Cu1 Mg4 O5 (I4/mmm) | WC (remark: doubtful: the run may have ended in a false, metastable or unconverged electronic or spin state) | average DOS within approximately ±0.4 eV of the Fermi level 0.235 states/eV per atom | largest atomic spin magnetic moment 0.001 μ_B
Al6 Y1 (P4/nbm) | WC | average DOS within approximately ±0.4 eV of the Fermi level 0.290 states/eV per atom
Nb5 O1 Pt3 (P6_3/mcm), neutral O vacancy defect, cell size N_atoms = 36 | BLYP | average DOS within approximately ±0.4 eV of the Fermi level 0.762 states/eV per atom
Ga5AlAs5Sb (Pm), neutral F interstitial, 24-atom cell, from the pure elements | PET-MAD-S 1.6 (machine-learned potential) | defect formation energy -2.63 eV
MgCd2ZnSe4 (Pm) | HSE | lattice parameter a 6.919 Å | b lattice parameter 4.227 Å | unit-cell edge length c 7.345 Å
Mn1 Se8 Ti4 (R-3m), Se-site P (3-fold site), 1 in every 16 substituted | v2-sregTM | average DOS within approximately ±0.4 eV of the Fermi level 0.459 states/eV per atom | spin polarisation near the Fermi level -4.74 % | total spin magnetic moment of the cell 8.629 μ_B | largest atomic spin magnetic moment 4.078 μ_B
Ba3 F3 N1 (P2_1/m) | HSE | lattice parameter a 7.627 Å | b lattice parameter 4.041 Å | unit-cell edge length c 10.64 Å
Fe3Al (I4/mmm), Ge substituting for Al, 1 in 8 | PBEsol+DMFT | largest screened d-shell local moment in the paramagnetic phase 2.243 μ_B | largest instantaneous d-shell magnetic moment 2.553 μ_B
P1 Sc3 Te1 (P-1), neutral O interstitial, cell size N_atoms = 30 | GGA-PBEsol | average DOS within approximately ±0.4 eV of the Fermi level 0.760 states/eV per atom
Pd2 Y3 Zn1 (P-3m1) | optB88-vdW | average DOS within approximately ±0.4 eV of the Fermi level 0.685 states/eV per atom
Ag1 F6 Ru1 (R-3) | PBEsol+DMFT | largest screened d-shell local moment in the paramagnetic phase 2.707 μ_B | largest instantaneous d-shell magnetic moment 2.906 μ_B
Fe1 Ta3 (Pm-3n) | HISS | average DOS within approximately ±0.4 eV of the Fermi level 0.457 states/eV per atom